diffusion of the pair of substitutional Zn and a vacancy on Al sites along the Σ5 (310)[001] symmetric tilt grain boundary in L12 Al3Sc; r2SCAN (remark: not checked against measurements); E_seg relative to the same defect in bulk Al3Sc (negative = bound) -1.38 eV
a-SiO2 with 4.1 OH/nm², reaction O-H* + O-SiH2(NHtBu)* → (O)2SiH2* + tBuNH2 (later ligand exchange; following O-H* + SiH2(NHtBu)2 → O-SiH2(NHtBu)* + tBuNH2; the grafted Si is bonded to one O of the surface), 1.45 nm² cell; RPBE//r²SCAN+rVV10 (remark: r2SCAN+rVV10 missed its lab check on barriers; may be largely strain; one patch of a glass that a learned potential made); activation energy (largest minimum-to-saddle rise) 0.68 eV
cubic Y2O3, defect pair of the H interstitial and F on the O site, charge -1, spin 1/2, about C1 symmetry, nucleus: Y with 6 O at 2.24 to 2.38 Å, 3.66 Å from the atom with the most spin; PBEsol on HSE06 geometries; Voronoi spin population of the atom 0.131 electrons
HfSiO4 (I41/amd), Nb on Si's site; r2SCAN; closest niobium–oxygen distance, charge state +1 1.82 Å; off-centre displacement of the Nb atom at charge +1 0.00 Å; closest niobium–oxygen distance, charge state 0 1.87 Å; off-centre displacement of the Nb atom at charge 0 0.00 Å; closest niobium–oxygen distance, charge state -1 1.92 Å; off-centre displacement of the Nb atom at charge -1 0.00 Å